Simulation summary

r2SCAN+rVV10 run on CuTiO₅Te in P1̄ (remark: the magnetic order is undecided) finished: net spin moment = 0.12 μ_B/atom
r2SCAN run on TiGaN₂ in P3m1 finished: net spin moment = 0.00 μ_B/atom
r2SCAN+rVV10 run on ordered Mg₀.₄Cd₀.₆S in C2 finished: net spin moment = 0.00 μ_B/atom
r2SCAN run on Sn₄Rh₄Fe₃Ti₄ in P4̄3m finished: net spin moment = 0.11 μ_B/atom
r2SCAN run on Mo₂SiO₆ in P4₂/mnm finished: net spin moment = 0.00 μ_B/atom
r2SCAN run on Mg₄B₆O₁₃ in I4̄3m finished: net spin moment = 0.00 μ_B/atom
r2SCAN run on NbCa₃O₅ in P6₃/mmc (remark: the magnetic order is undecided) finished: net spin moment = 0.00 μ_B/atom
r2SCAN run on BaSrCu2S3 in P21/m finished: net spin moment = 0.00 μ_B/atom
r2SCAN+rVV10 run on BiAg₅SeS₃ in P1̄ finished: net spin moment = 0.00 μ_B/atom
r2SCAN+rVV10 run on Bi₂PN in Cmc2₁ finished: net spin moment = 0.00 μ_B/atom
r2SCAN+U run on AlMo2(BO3)3 in C2/c finished: net spin moment = 0.00 μ_B/atom
r2SCAN+rVV10 run on ZnGaCN₃ in P222₁ finished: net spin moment = 0.00 μ_B/atom
r2SCAN run on NbGaO₃ in R3̄ finished: net spin moment = 0.00 μ_B/atom
r2SCAN run on TaMg₄N₄ in P1̄ finished: net spin moment = 0.00 μ_B/atom
r2SCAN run on Hf2Co3Al in P63/mmc (remark: the magnetic order is undecided) finished: net spin moment = 0.00 μ_B/atom
r2SCAN+U+rVV10 run on SnCoF₄ in P2₁ finished: net spin moment = 0.00 μ_B/atom